Task: estimate the r²SCAN+D3(BJ) result for triclinic C3H5N9 in P-1, #2 (biaxially strained by +1.5% in the (001) plane).
Answer: calculated Eg 3.55 eV

Task: estimate the PET-OMat-S (machine-learned potential) result for tetragonal Ti2Mn2Pd2AlGe in P-4m2, #115.
Answer: formation energy -0.44 eV per atom